DFT results

crystal	symmetry	case	theory	remark	E_form [eV]
RhPoBr	-	neutral vacant polonium site in a sheet, 36-atom cell, μi = μi(pure element)	LDA	doubtful: it includes the strain energy of another functional's geometry	2.81
Sr2PtZn3Ga4	P-4m2	neutral Sr vacancy, 30-atom cell, from the pure elements	r2SCAN+SOC	-	3.37
Ti3SnH	Pm-3m	neutral Sn-on-Ti antisite, 35-atom cell, from the pure elements	PET-OMAD-S (machine-learned potential)	-	0.97
tetragonal AlGa6Mg	P4/mmm	neutral vacant magnesium site, 32-atom cell, μi = μi(pure element)	LDA	doubtful: it includes the strain energy of another functional's geometry	0.70
Ag4CuIn	Cm	neutral In vacancy (12-fold site), 36-atom cell, from the pure elements	WC	doubtful: it includes the strain energy of another functional's geometry	0.92
trigonal Pt4HfS2Se8	P-3m1	neutral vacant selenium site (site 4 of 4), 45-atom cell, μi = μi(pure element)	r2SCAN+rVV10	doubtful: it includes the strain energy of another functional's geometry	1.98
tetragonal AgNaF4	I4/mcm	neutral vacant sodium site, 24-atom cell, μi = μi(pure element)	r2SCAN	-	7.35
tetragonal AlIr2TaSr	I-4m2	neutral vacant iridium site, 25-atom cell, μi = μi(pure element)	MS-B86bl	doubtful: it includes the strain energy of another functional's geometry	3.04
Y8PSe4S3	R-3m	neutral C interstitial, 32-atom cell, from the pure elements	r2SCAN	-	2.27
La8AsSe4S3	R-3m	neutral La vacancy (next to 3 S and 3 Se), 32-atom cell, from the pure elements	r2SCAN	doubtful	2.35
MgPt6Bi	P4/mmm	neutral Bi-on-Pt antisite (next to 4 Bi and 8 Pt), 32-atom cell, from the pure elements	PBEsol	-	2.63
tetragonal Co4Y2Si3P	P4mm	neutral vacant silicon site (site 3 of 3), 40-atom cell, μi = μi(pure element)	HSE06	doubtful: it includes the strain energy of another functional's geometry	2.95
B5N4P	Imm2	neutral B vacancy (next to 2 N and 2 P), 70-atom cell, from the pure elements	PET-MAD-S 1.6+D3(BJ) (machine-learned potential)	doubtful: the cell isn't fully relaxed	-0.88
hexagonal Al3Rh2Hf3	P-62m	neutral rhodium-on-hafnium antisite, 24-atom cell, μi = μi(pure element)	PET-OMAD-S (machine-learned potential)	-	0.68
orthorhombic ZnMgO2	C222	neutral vacant oxygen site (site 1 of 2), 24-atom cell, μi = μi(pure element)	HSE06	-	4.98
La2MnZnN	P4/mmm	neutral Zn-on-La antisite, 30-atom cell, from the pure elements	PBEsol	-	2.38
Cd3Hg4ZnTe8	Pm	neutral Cd vacancy (site 2 of 3), 32-atom cell, from the pure elements	LDA	doubtful: it includes the strain energy of another functional's geometry	2.31
NaZnSeH	R-3m	neutral Na-on-Zn antisite, 32-atom cell, from the pure elements	PET-MAD-S 1.6 (machine-learned potential)	-	1.11
tetragonal In4PAsSb2	P-4m2	neutral arsenic-on-phosphorus antisite, 32-atom cell, μi = μi(pure element)	r2SCAN	-	-0.16
orthorhombic Hg6CdSeTe6	Imm2	neutral selenium-on-mercury antisite (site 3 of 3), 28-atom cell, μi = μi(pure element)	HSE06	doubtful: it includes the strain energy of another functional's geometry	1.69
monoclinic AlIn2AsSb2	Pm	neutral vacant indium site (site 1 of 4), 24-atom cell, μi = μi(pure element)	r2SCAN	doubtful	2.38
tetragonal Bi2Pd9Hf	P4/mmm	neutral nitrogen at an interstitial site, 24-atom cell, μi = μi(pure element)	PET-MAD-S 1.6 (machine-learned potential)	-	1.06
rhombohedral CaBa	R-3m	neutral krypton at an interstitial site, Ca-rich environment, 32 atoms per supercell	HSE06	doubtful: it includes the strain energy of another functional's geometry	1.88
Pt13Ag3	P-6m2	neutral Ag vacancy (site 1 of 2), 48-atom cell, Pt-rich	r2SCAN+rVV10+SOC	doubtful: it includes the strain energy of another functional's geometry	1.48